Simulation summary

HSE06 hybrid DFT run on aluminum nitride, defect pair of substitutional B on the Al site and a N interstitial (B_Al–Nᵢ), charge 0, spin 1/2, about Cs symmetry, nucleus: Al with 4 N at 1.86 to 1.88 Å, 2.93 Å from the atom with the most spin (remark: the isotropic part lacks core polarization) finished: isotropic ²⁷Al HFCC = -10.3 MHz, b(²⁷Al) = (A_∥ − A_iso)/2 = 0.51 MHz
r2SCAN on HSE06 geometries run on alpha-alumina, defect pair of substitutional C on the O site and substitutional Zr on the Al site (CO–ZrAl), charge 0, spin 1/2, about C1 symmetry, nucleus: Al with 6 O at 1.85 to 1.98 Å, 4.56 Å from the atom with the most spin (remark: the isotropic part lacks core polarization) finished: isotropic ²⁷Al HFCC = 7.51 MHz, b(²⁷Al) = (A_∥ − A_iso)/2 = 0.87 MHz